DFT results

Q: What does r2SCAN+rVV10 give for Ba2NbN3 [C2/c]?
A: The net magnetization is 0.00 μB per atom.

Q: What does DFT (r2SCAN) give for CaNiCuSi2 [I-4m2]?
A: The net magnetization is 0.00 μB per atom.

Task: estimate the DFT (r2SCAN) result for Y2AlNbO7 [Cm, monoclinic].
Answer: net magnetization 0.00 μB per atom

Task: estimate the r2SCAN+rVV10 result for NaPdPCl6 [P1].
Answer: net magnetization 0.00 μB per atom

Task: estimate the r2SCAN+rVV10 result for Bi(BF4)F2 [P21].
Answer: net magnetization 0.00 μB per atom

Q: What does DFT (r2SCAN) give for NaNbMoO6 [R3, rhombohedral]?
A: The net magnetization is 0.00 μB per atom.

Q: What does r2SCAN+rVV10 give for CsFe2P2 [I4/mmm, tetragonal]?
A: The net magnetization is 0.00 μB per atom.

Q: What does DFT (r2SCAN) give for Rh7Bi4S4 [C2/m, monoclinic]?
A: The net magnetization is 0.00 μB per atom.

Q: What does DFT (r2SCAN) give for Li3RhB2C2 [R-3m] (remark: the magnetic order is undecided)?
A: The net magnetization is 0.04 μB per atom.

Q: What does DFT-PBEsol give for Zr2Nb2MoAl [Cmcm, orthorhombic]?
A: The net magnetization is 0.00 μB per atom.

Task: estimate the DFT (r2SCAN) result for ThTcPO [P4/nmm, tetragonal].
Answer: net magnetization 0.00 μB per atom

Q: What does r2SCAN+rVV10 give for SbSeI [C2/m]?
A: The net magnetization is 0.00 μB per atom.